Calculated properties

r2SCAN predicts that GaZr3N5 in C2/m has a density of 5.87 g/cm³, an energy above competing phases of 48 meV/atom and a cohesive energy of 6.38 eV/atom.
r2SCAN+rVV10 predicts that monoclinic MgSe<sub>5</sub>Si<sub>2</sub> in C2/c has a volume of 25.6 Å³ per atom.